Q: What does r²SCAN+rVV10 give for Tl4SeClF [P21/m]?
A: The electrons per atom (filled shells, Cl 3p) is 5.5, the band centre from the valence band top (filled shells, Cl 3p) is -2.89 eV, the electrons per atom (filled shells, F 2p) is 5.6 and the band centre from the valence band top (filled shells, F 2p) is -4.87 eV.

Q: What does r²SCAN give for scandium bismuth selenide (Sc2BiSe) [R3m]?
A: The electrons per atom (filled shells, Sc 3d) is 1.9, the band centre from the Fermi level (filled shells, Sc 3d) is -2.28 eV, the electrons per atom (filled shells, Bi 6s) is 1.7, the band centre from the Fermi level (filled shells, Bi 6s) is -10.97 eV, the electrons per atom (filled shells, Bi 6p) is 3.9 and the band centre from the Fermi level (filled shells, Bi 6p) is -2.40 eV.

Q: What does r²SCAN+rVV10 give for C10H8N4O14SYb2 [C2/c]?
A: The electrons per atom (filled shells, S 3p) is 1.2 and the band centre from the valence band top (filled shells, S 3p) is -6.50 eV.

Task: estimate the r²SCAN+rVV10 result for intermetallic In6SnBi4 [P-6m2].
Answer: electrons per atom (filled shells, In 5s) 1.4, band centre from the Fermi level (filled shells, In 5s) -4.56 eV, electrons per atom (filled shells, In 5p) 1.7, electrons per atom (filled shells, Sn 5s) 1.6, band centre from the Fermi level (filled shells, Sn 5s) -6.70 eV and electrons per atom (filled shells, Sn 5p) 2.2

Q: What does r²SCAN give for half-Heusler PbAuEr?
A: The electrons per atom (filled shells, Er 5d) is 2.1, the band centre from the Fermi level (filled shells, Er 5d) is -2.99 eV, the electrons per atom (filled shells, Au 5d) is 9.5, the band centre from the Fermi level (filled shells, Au 5d) is -5.66 eV, the electrons per atom (filled shells, Pb 6s) is 1.6 and the band centre from the Fermi level (filled shells, Pb 6s) is -9.26 eV.

Task: estimate the r²SCAN result for Mg2Te3O8 [C2/c].
Answer: electrons per atom (filled shells, Te 5s) 1.4, band centre from the valence band top (filled shells, Te 5s) -8.11 eV, electrons per atom (filled shells, Te 5p) 1.9, band centre from the valence band top (filled shells, Te 5p) -4.11 eV, electrons per atom (filled shells, O 2p) 5.1 and band centre from the valence band top (filled shells, O 2p) -2.62 eV

Q: What does r²SCAN+rVV10 give for lead tin telluride (Pb3SnTe4) [P4/mmm]?
A: The electrons per atom (filled shells, Pb 6s) is 1.9, the band centre from the valence band top (filled shells, Pb 6s) is -8.07 eV, the electrons per atom (filled shells, Pb 6p) is 1.8, the electrons per atom (filled shells, Sn 5s) is 1.9, the band centre from the valence band top (filled shells, Sn 5s) is -6.32 eV and the electrons per atom (filled shells, Sn 5p) is 1.9.

Q: What does r²SCAN give for Ir2PdZn6 [P-31m]?
A: The electrons per atom (filled shells, Ir 5d) is 8.5, the band centre from the Fermi level (filled shells, Ir 5d) is -2.62 eV, the electrons per atom (filled shells, Pd 4d) is 9.6, the band centre from the Fermi level (filled shells, Pd 4d) is -3.31 eV, the electrons per atom (filled shells, Zn 3d) is 10 and the band centre from the Fermi level (filled shells, Zn 3d) is -7.71 eV.

Q: What does r²SCAN+U give for zinc gallium vanadium oxide (Zn2GaV3O8) [R-3]?
A: The electrons per atom (filled shells, V 3d) is 3.1, the band centre from the valence band top (filled shells, V 3d) is -2.25 eV, the electrons per atom (filled shells, O 2p) is 5.1 and the band centre from the valence band top (filled shells, O 2p) is -4.36 eV.

Task: estimate the r²SCAN result for KSbO2 [C2/c].
Answer: electrons per atom (filled shells, O 2p) 5.1 and band centre from the valence band top (filled shells, O 2p) -2.81 eV

Task: estimate the r²SCAN+rVV10 result for C2H8I3NSn [Pna21].
Answer: electrons per atom (filled shells, N 2p) 3.1, band centre from the valence band top (filled shells, N 2p) -8.65 eV, electrons per atom (filled shells, H 1s) 0.5, band centre from the valence band top (filled shells, H 1s) -6.31 eV, electrons per atom (filled shells, Sn 5s) 2.0 and band centre from the valence band top (filled shells, Sn 5s) -5.39 eV

Q: What does r²SCAN+rVV10 give for ZrAu2RbCsTe4 [P2]?
A: The electrons per atom (filled shells, Zr 4d) is 3.0, the band centre from the valence band top (filled shells, Zr 4d) is -2.19 eV, the electrons per atom (filled shells, Te 5s) is 1.8, the band centre from the valence band top (filled shells, Te 5s) is -11.01 eV, the electrons per atom (filled shells, Te 5p) is 4.7 and the band centre from the valence band top (filled shells, Te 5p) is -2.35 eV.